compound, space group, functional, remark, ferromagnetic stabilization energy relative to the lowest competing magnetic order [meV per magnetic atom]
orthorhombic CuMg₁₄ZnO₁₆, #65, r2SCAN+U, the magnetic order is undecided, -1
tetragonal CuCrSbO₆, #102, r2SCAN+U, -, -91
monoclinic BaMo₂(PO₄)₃, #9, r2SCAN+U, -, -3
monoclinic LuMoO₄, #13, r2SCAN0, -, -5.2